First-principles data

r2SCAN predicts that the 99Ru Mössbauer parameters of Sc3RuGa2AlGe2 in #38 has an isomer shift at Ru nuclei with respect to a metallic Ru absorber of -0.26 mm/s, a ruthenium nuclear quadrupole coupling e²Qq of 0.16 mm/s, a principal component of the electric field gradient at the ruthenium site of 2.08 ×10²¹ V/m² and an asymmetry parameter of the electric field gradient at Ru of 0.94. r2SCAN predicts that the 99Ru Mössbauer parameters of VMnRu2 in #123 has an isomer shift at Ru nuclei with respect to a metallic Ru absorber of -0.02 mm/s, a ruthenium nuclear quadrupole coupling e²Qq of -0.19 mm/s, a principal component of the electric field gradient at the ruthenium site of -2.46 ×10²¹ V/m² and an asymmetry parameter of the electric field gradient at Ru of 0.65. r2SCAN predicts that the 99Ru Mössbauer parameters of TmRu4B4 in #142 has an isomer shift at Ru nuclei with respect to a metallic Ru absorber of -0.21 mm/s, a ruthenium nuclear quadrupole coupling e²Qq of -0.44 mm/s, a principal component of the electric field gradient at the ruthenium site of -5.73 ×10²¹ V/m² and an asymmetry parameter of the electric field gradient at Ru of 0.85. r2SCAN predicts that the 99Ru Mössbauer spectrum of RuCuAl2 in Cmme has an isomer shift at Ru nuclei with respect to a metallic Ru absorber of -0.44 mm/s, a ruthenium nuclear quadrupole coupling e²Qq of -0.73 mm/s, a principal component of the electric field gradient at the ruthenium site of -9.42 ×10²¹ V/m² and an asymmetry parameter of the electric field gradient at Ru of 0.03. r2SCAN gives the 99Ru Mössbauer parameters of ScRuGe in #62 an isomer shift at Ru nuclei with respect to a metallic Ru absorber of -0.31 mm/s, a ruthenium nuclear quadrupole coupling e²Qq of 0.26 mm/s, a principal component of the electric field gradient at the ruthenium site of 3.39 ×10²¹ V/m² and an asymmetry parameter of the electric field gradient at Ru of 0.31. r2SCAN gives the 99Ru Mössbauer parameters of TiRuSn in #62 an isomer shift at Ru nuclei with respect to a metallic Ru absorber of -0.45 mm/s, a ruthenium nuclear quadrupole coupling e²Qq of 0.47 mm/s, a principal component of the electric field gradient at the ruthenium site of 6.00 ×10²¹ V/m² and an asymmetry parameter of the electric field gradient at Ru of 0.13. r2SCAN predicts that the 99Ru Mössbauer parameters of CrMnRuGe in #216 has an isomer shift at Ru nuclei with respect to a metallic Ru absorber of -0.42 mm/s and a ruthenium nuclear quadrupole coupling e²Qq of 0.00 mm/s. r2SCAN predicts that the 99Ru Mössbauer parameters of SrRuF5 in #15 has an isomer shift at Ru nuclei with respect to a metallic Ru absorber of -0.79 mm/s, a ruthenium nuclear quadrupole coupling e²Qq of -1.29 mm/s, a principal component of the electric field gradient at the ruthenium site of -16.6 ×10²¹ V/m² and an asymmetry parameter of the electric field gradient at Ru of 0.68. r2SCAN gives the 99Ru Mössbauer parameters of Ti6RuZn5 in #65 an isomer shift at Ru nuclei with respect to a metallic Ru absorber of 0.23 mm/s, a ruthenium nuclear quadrupole coupling e²Qq of -0.13 mm/s, a principal component of the electric field gradient at the ruthenium site of -1.70 ×10²¹ V/m² and an asymmetry parameter of the electric field gradient at Ru of 0.85. r2SCAN gives the 99Ru Mössbauer parameters of Y4Mg3Ru2 in #10 an isomer shift at Ru nuclei with respect to a metallic Ru absorber of 0.20 mm/s, a ruthenium nuclear quadrupole coupling e²Qq of -0.53 mm/s, a principal component of the electric field gradient at the ruthenium site of -6.90 ×10²¹ V/m² and an asymmetry parameter of the electric field gradient at Ru of 0.58. r2SCAN gives the 99Ru Mössbauer spectrum of TaRuAs in P-6m2 an isomer shift at Ru nuclei with respect to a metallic Ru absorber of -0.30 mm/s, a ruthenium nuclear quadrupole coupling e²Qq of 0.08 mm/s, a principal component of the electric field gradient at the ruthenium site of 1.00 ×10²¹ V/m² and an asymmetry parameter of the electric field gradient at Ru of 0.00. r2SCAN gives the 99Ru Mössbauer parameters of SrNiRuGa2 in #119 an isomer shift at Ru nuclei with respect to a metallic Ru absorber of -0.37 mm/s, a ruthenium nuclear quadrupole coupling e²Qq of 0.40 mm/s, a principal component of the electric field gradient at the ruthenium site of 5.21 ×10²¹ V/m² and an asymmetry parameter of the electric field gradient at Ru of 0.00. r2SCAN gives the 99Ru Mössbauer spectrum of VMnRuGe in F-43m an isomer shift at Ru nuclei with respect to a metallic Ru absorber of -0.28 mm/s and a ruthenium nuclear quadrupole coupling e²Qq of 0.00 mm/s. r2SCAN+rVV10 predicts that the 99Ru Mössbauer parameters of RuC4O4 in #72 has an isomer shift at Ru nuclei with respect to a metallic Ru absorber of -0.13 mm/s, a ruthenium nuclear quadrupole coupling e²Qq of 0.44 mm/s, a principal component of the electric field gradient at the ruthenium site of 5.62 ×10²¹ V/m² and an asymmetry parameter of the electric field gradient at Ru of 0.10. r2SCAN gives the 99Ru Mössbauer parameters of Ba3Ru2O7 in #139 an isomer shift at Ru nuclei with respect to a metallic Ru absorber of -0.38 mm/s, a ruthenium nuclear quadrupole coupling e²Qq of -0.18 mm/s, a principal component of the electric field gradient at the ruthenium site of -2.36 ×10²¹ V/m² and an asymmetry parameter of the electric field gradient at Ru of 0.00. r2SCAN predicts that the 99Ru Mössbauer parameters of Nb6NiRu in #139 has an isomer shift at Ru nuclei with respect to a metallic Ru absorber of 0.19 mm/s, a ruthenium nuclear quadrupole coupling e²Qq of -0.94 mm/s, a principal component of the electric field gradient at the ruthenium site of -12.2 ×10²¹ V/m² and an asymmetry parameter of the electric field gradient at Ru of 0.00. r2SCAN gives the 99Ru Mössbauer parameters of 6H-perovskite Ba3TmRu2O9 an isomer shift at Ru nuclei with respect to a metallic Ru absorber of -0.07 mm/s, a ruthenium nuclear quadrupole coupling e²Qq of -0.73 mm/s, a principal component of the electric field gradient at the ruthenium site of -9.43 ×10²¹ V/m² and an asymmetry parameter of the electric field gradient at Ru of 0.00. r2SCAN gives the 99Ru Mössbauer parameters of SrRuO4Cl in #2 an isomer shift at Ru nuclei with respect to a metallic Ru absorber of 0.74 mm/s, a ruthenium nuclear quadrupole coupling e²Qq of -0.93 mm/s, a principal component of the electric field gradient at the ruthenium site of -12.0 ×10²¹ V/m² and an asymmetry parameter of the electric field gradient at Ru of 0.36. r2SCAN predicts that the 99Ru Mössbauer parameters of La6RuIr2 in #14 has an isomer shift at Ru nuclei with respect to a metallic Ru absorber of 0.42 mm/s, a ruthenium nuclear quadrupole coupling e²Qq of -0.27 mm/s, a principal component of the electric field gradient at the ruthenium site of -3.52 ×10²¹ V/m² and an asymmetry parameter of the electric field gradient at Ru of 0.36. r2SCAN gives the 99Ru Mössbauer parameters of Ru2RhPt6 in #12 an isomer shift at Ru nuclei with respect to a metallic Ru absorber of -0.21 mm/s, a ruthenium nuclear quadrupole coupling e²Qq of 0.10 mm/s, a principal component of the electric field gradient at the ruthenium site of 1.28 ×10²¹ V/m² and an asymmetry parameter of the electric field gradient at Ru of 0.67. r2SCAN gives the 99Ru Mössbauer parameters of Pr2Ru2O7 pyrochlore an isomer shift at Ru nuclei with respect to a metallic Ru absorber of -0.32 mm/s, a ruthenium nuclear quadrupole coupling e²Qq of -1.38 mm/s, a principal component of the electric field gradient at the ruthenium site of -17.8 ×10²¹ V/m² and an asymmetry parameter of the electric field gradient at Ru of 0.04. r2SCAN gives the 99Ru Mössbauer parameters of La2Ru3Al in #194 an isomer shift at Ru nuclei with respect to a metallic Ru absorber of -0.05 mm/s, a ruthenium nuclear quadrupole coupling e²Qq of -0.52 mm/s, a principal component of the electric field gradient at the ruthenium site of -6.65 ×10²¹ V/m² and an asymmetry parameter of the electric field gradient at Ru of 0.62. r2SCAN gives the 99Ru Mössbauer parameters of ZrRu2RhB in #123 an isomer shift at Ru nuclei with respect to a metallic Ru absorber of -0.22 mm/s, a ruthenium nuclear quadrupole coupling e²Qq of -0.52 mm/s, a principal component of the electric field gradient at the ruthenium site of -6.73 ×10²¹ V/m² and an asymmetry parameter of the electric field gradient at Ru of 0.86. r2SCAN predicts that the 99Ru Mössbauer spectrum of Gd4Ru6O19 in I23 has an isomer shift at Ru nuclei with respect to a metallic Ru absorber of -0.04 mm/s, a ruthenium nuclear quadrupole coupling e²Qq of -0.92 mm/s, a principal component of the electric field gradient at the ruthenium site of -11.9 ×10²¹ V/m² and an asymmetry parameter of the electric field gradient at Ru of 0.35.